Computed values

Task: estimate the hybrid DFT (HSE06) result for the Si³⁺–O–Si⁴⁺ pathway for Si migration in model D of the Si(110)–SiO2 interface (across 28, θ(Si–O–Si) = 158°).
Answer: energy after the jump minus energy before 0.110 eV

Q: What does HSE06 (VASP, on relaxed structures, arrangements: 3) give for H migration along the Si⁰-Si³⁺-O path at the Si(110)/SiO2 interface (model H, entry 52, Si-Si bond length 2.31 Å, Si-O-Si angle 146°) in the +1 charge state under +1.0% strain?
A: The energy after the jump minus energy before is 0.230 eV.

Task: estimate the hybrid DFT (HSE06) result for the O–Si⁴⁺–O hop of Ge in a-SiO2 (structural model E, strain ε = +1.5%, around 32, θ(Si–O–Si) = 120° and 133°).
Answer: energy after the jump minus energy before 0.340 eV

Q: What does HSE06 (CP2K, on relaxed structures, arrangements: 3) give for As diffusion via Si⁰–Si¹⁺–O at a thick SiO2/Si(001) interface (model G, entry 26, d(Si–Si) = 2.33 Å, ∠Si–O–Si = 137°)?
A: The energy after the jump minus energy before is -0.740 eV.